Computed values

compound & space group & case & theory & remark & result \\
\hline
trigonal B$_{2}$NP & P3m1, no. 156 & +1% [1$\bar{1}$00] uniaxial strain, lateral dimensions fixed & GGA-PBEsol & - & average nearest-neighbour interatomic distance 1.691 angstrom; minimum distance from P to its nearest neighbors 1.848 angstrom; distance from phosphorus to the furthest atom in its first coordination sphere 1.975 angstrom \\
rhombohedral CaLa$_{2}$FeO$_{6}$ & R$\bar{3}$, no. 148 & +1% [0001] uniaxial strain, lateral dimensions fixed & GGA-PBEsol & - & average nearest-neighbour interatomic distance 2.028 angstrom; minimum distance from Fe to its nearest neighbors 1.895 angstrom; distance from iron to the furthest atom in its first coordination sphere 1.895 angstrom \\
W2Ni & I4/mmm & on the lattice of W2Mo & GGA-PBEsol & - & average nearest-neighbour interatomic distance 2.711 angstrom; mean distance between the nickel site and the 8 closest atoms 2.743 angstrom \\
monoclinic ordered CoGe$_{0.5}$Si$_{0.5}$ & P2$_{1}$, no. 4 & [001], [010] shear strain component = +4.5% & GGA-PBE & - & average nearest-neighbour interatomic distance 2.338 angstrom; minimum distance from Co to its nearest neighbors 2.301 angstrom; distance from cobalt to the furthest atom in its first coordination sphere 2.892 angstrom \\
rock-salt lead telluride & - & under biaxial strain of +2% in the (001) plane, other dimensions fixed & GGA-PBEsol & - & average nearest-neighbour interatomic distance 3.222 angstrom; minimum distance from Te to its nearest neighbors 3.222 angstrom; distance from tellurium to the furthest atom in its first coordination sphere 3.286 angstrom \\
rhombohedral Bi$_{3}$Sb$_{5}$ & R3m, no. 160 & [0001], [11$\bar{2}$0] shear strain component = +6.75% & GGA-PBE & - & average nearest-neighbour interatomic distance 2.975 angstrom; minimum distance from Bi to its nearest neighbors 3.002 angstrom; distance from bismuth to the furthest atom in its first coordination sphere 3.056 angstrom \\
YVO3 & Imma & +2% uniaxial strain along [010], other dimensions held & GGA-PBEsol & - & average nearest-neighbour interatomic distance 2.030 angstrom; minimum distance from O to its nearest neighbors 1.965 angstrom; distance from oxygen to the furthest atom in its first coordination sphere 2.205 angstrom \\
trigonal TiPtSe$_{4}$ & P$\bar{3}$m1, no. 164 & cell parameters taken from CrPtSe$_{4}$ & rev-vdW-DF2 & - & average nearest-neighbour interatomic distance 2.543 angstrom; mean distance between the titanium site and the 6 closest atoms 2.581 angstrom \\
cubic ordered Ba$_{0.5}$Sr$_{0.5}$ZrO$_{3}$ & Fm$\bar{3}$m, no. 225 & cell parameters taken from BaSrTi$_{2}$O$_{6}$ & GGA-PBEsol & - & average nearest-neighbour interatomic distance 2.132 angstrom; mean distance between the zirconium site and the 6 closest atoms 1.969 angstrom \\
rutile hafnium oxide & P4$_{2}$/mnm, no. 136 & +3.6% [100] uniaxial strain, lateral dimensions fixed & GGA-PBEsol & - & average nearest-neighbour interatomic distance 2.091 angstrom; minimum distance from Hf to its nearest neighbors 2.091 angstrom; distance from hafnium to the furthest atom in its first coordination sphere 2.116 angstrom \\
CdMnO2 & R3m & on the lattice of CdZnO2 & GGA-PBE & - & average nearest-neighbour interatomic distance 2.054 angstrom; mean distance between the manganese site and the 4 closest atoms 2.034 angstrom \\
CuAu-type NiPt & - & - & LDA & - & average nearest-neighbour interatomic distance 2.576 angstrom; a-axis length 2.673 angstrom; c-axis length 3.500 angstrom; minimum nearest-neighbour distance for Pt 2.576 angstrom \\
AuGaS2 & C2/m & on the lattice of AuInS2 & GGA-PBE & - & average nearest-neighbour interatomic distance 2.576 angstrom; mean distance between the gallium site and the 6 closest atoms 2.686 angstrom \\
rhombohedral Ge$_{7}$SeTe$_{6}$ & R3, no. 146 & under biaxial strain of -3.6% in the (0001) plane, other dimensions fixed & r²SCAN & - & average nearest-neighbour interatomic distance 2.699 angstrom; minimum distance from Se to its nearest neighbors 2.580 angstrom; distance from selenium to the furthest atom in its first coordination sphere 2.580 angstrom \\
tetragonal lanthanum copper oxyselenide & P4/nmm, no. 129 & under biaxial strain of +2% in the (110) plane, other dimensions fixed & GGA-PBE & - & average nearest-neighbour interatomic distance 2.476 angstrom; minimum distance from Se to its nearest neighbors 2.551 angstrom; distance from selenium to the furthest atom in its first coordination sphere 2.551 angstrom \\
HfZrSe4 & - & sheet, +2.4% uniaxial strain in its plane, at right angles to a shortest lattice vector, other dimensions held & GGA-PBEsol & - & average nearest-neighbour interatomic distance 2.669 angstrom; thickness d from the bottommost to the topmost atom 3.114 angstrom; minimum distance from Hf to its nearest neighbors 2.664 angstrom; distance from hafnium to the furthest atom in its first coordination sphere 2.674 angstrom \\
tetragonal ordered Mg$_{0.2}$Hg$_{0.8}$Te & I$\bar{4}$m2, no. 119 & [110], [001] shear strain component = +0.75% & GGA-PBEsol & - & average nearest-neighbour interatomic distance 2.810 angstrom; minimum distance from Mg to its nearest neighbors 2.787 angstrom; distance from magnesium to the furthest atom in its first coordination sphere 2.791 angstrom \\
Li2CuO2 & C2/c & -1.5% uniaxial strain along [100], other dimensions held & LDA & - & average nearest-neighbour interatomic distance 1.855 angstrom; minimum distance from Cu to its nearest neighbors 1.810 angstrom; distance from copper to the furthest atom in its first coordination sphere 1.810 angstrom \\
trigonal GeSi$_{5}$C$_{6}$ & P3m1, no. 156 & cell parameters taken from SnSi$_{5}$C$_{6}$ & GGA-PBE & - & average nearest-neighbour interatomic distance 1.941 angstrom; mean distance between the germanium site and the 4 closest atoms 1.994 angstrom \\
orthorhombic PdPt$_{5}$Ge$_{3}$ & Amm2, no. 38 & [100], [001] shear strain component = +1.8% & GGA-PBEsol & - & average nearest-neighbour interatomic distance 2.496 angstrom; minimum distance from Ge to its nearest neighbors 2.443 angstrom; distance from germanium to the furthest atom in its first coordination sphere 2.804 angstrom \\
orthorhombic BaPbZr$_{2}$O$_{6}$ & Pmm2, no. 25 & +3% [001] uniaxial strain, lateral dimensions fixed & LDA & doubtful & average nearest-neighbour interatomic distance 2.150 angstrom; minimum distance from Ba to its nearest neighbors 2.818 angstrom \\
tetragonal TiMo$_{5}$ & P4/mmm, no. 123 & +2% [100] uniaxial strain, lateral dimensions fixed & GGA-PBE & - & average nearest-neighbour interatomic distance 2.743 angstrom; minimum distance from Mo to its nearest neighbors 2.729 angstrom; distance from molybdenum to the furthest atom in its first coordination sphere 2.781 angstrom \\
monoclinic ordered In$_{0.2}$Al$_{0.8}$P$_{0.5}$Sb$_{0.5}$ & Cm, no. 8 & +4.5% [010] uniaxial strain, lateral dimensions fixed & r²SCAN & - & average nearest-neighbour interatomic distance 2.494 angstrom; minimum distance from In to its nearest neighbors 2.585 angstrom; distance from indium to the furthest atom in its first coordination sphere 2.822 angstrom \\
orthorhombic CaZn$_{2}$Cu$_{3}$ & Cmmm, no. 65 & +3% [100] uniaxial strain, lateral dimensions fixed & r²SCAN & - & average nearest-neighbour interatomic distance 2.598 angstrom; minimum distance from Ca to its nearest neighbors 2.988 angstrom; distance from calcium to the furthest atom in its first coordination sphere 3.378 angstrom \\
rock-salt scandium nitride & Fm$\bar{3}$m, no. 225 & [110], [001] shear strain component = +1.12% & GGA-PBEsol & - & average nearest-neighbour interatomic distance 2.236 angstrom; minimum distance from Sc to its nearest neighbors 2.236 angstrom; distance from scandium to the furthest atom in its first coordination sphere 2.236 angstrom \\
La4Ti3O12 & R-3 & -2.25% biaxial strain in the (0001) plane, other dimensions held & GGA-PBEsol & - & average nearest-neighbour interatomic distance 1.992 angstrom; minimum distance from O to its nearest neighbors 1.844 angstrom; distance from oxygen to the furthest atom in its first coordination sphere 2.045 angstrom \\
trigonal magnesium tin nitride & P3m1, no. 156 & cell parameters taken from MgGeN$_{2}$ & GGA-PBEsol & - & average nearest-neighbour interatomic distance 1.954 angstrom; mean distance between the tin site and the 4 closest atoms 2.011 angstrom \\
orthorhombic KLaTi$_{2}$O$_{6}$ & Pmm2, no. 25 & cell parameters taken from KLaHf$_{2}$O$_{6}$ & r²SCAN & - & average nearest-neighbour interatomic distance 2.076 angstrom; mean distance between the titanium site and the 6 closest atoms 2.075 angstrom \\
ordered HfNCl$_{0.5}$Br$_{0.5}$ & - & two-dimensional (2D) nanosheet & GGA-PBE & - & average nearest-neighbour interatomic distance 2.365 angstrom; thickness d from the bottommost to the topmost atom 6.408 angstrom; a-axis length 3.620 angstrom; mean distance between the hafnium site and the 4 closest atoms 2.143 angstrom \\
tetragonal Pb$_{2}$HfSnO$_{6}$ & P4/m, no. 83 & under biaxial strain of -2.25% in the (001) plane, other dimensions fixed & GGA-PBEsol & - & average nearest-neighbour interatomic distance 2.142 angstrom; minimum distance from O to its nearest neighbors 2.009 angstrom; distance from oxygen to the furthest atom in its first coordination sphere 2.081 angstrom \\
TiVP$_{2}$S$_{6}$ & - & two-dimensional (2D) nanosheet, in-plane strain: +1.6%, biaxial & LDA & - & average nearest-neighbour interatomic distance 2.136 angstrom; thickness d from the bottommost to the topmost atom 3.062 angstrom; minimum distance from V to its nearest neighbors 2.419 angstrom; distance from vanadium to the furthest atom in its first coordination sphere 2.419 angstrom \\
hexagonal NbMoS$_{4}$ & P$\bar{6}$m2, no. 187 & under biaxial strain of +3% in the (0001) plane, other dimensions fixed & PBE+D3(BJ) & - & average nearest-neighbour interatomic distance 2.457 angstrom; minimum distance from Mo to its nearest neighbors 2.441 angstrom; distance from molybdenum to the furthest atom in its first coordination sphere 2.441 angstrom \\